Calculated properties

crystal & space group & case & method & result \\
\hline
NbSc$_{2}$LiO$_{6}$ & #146 & Ti replacing Nb, 1/4 substitution & HSE06 & lattice parameter a 5.256 Å; c 14.36 Å; average of the 6 shortest interatomic distances from the doping site 1.974 Å; relative change in mean atomic volume -0.948 % \\
ZnLa$_{4}$Mg$_{3}$ & #123 & - & r2SCAN & lattice parameter a 3.899 Å; c 15.90 Å \\
NiMn$_{5}$ & #189 & - & r2SCAN & lattice parameter a 4.275 Å; c 3.923 Å \\
BaNb7O9 & P4/mmm & C substituting for O (site 3 of 4), 11.1% C & r2SCAN & lattice parameter a 4.206 Å; c 12.53 Å; average of the 4 shortest interatomic distances from the doping site 2.103 Å; relative change in mean atomic volume 0.945 % \\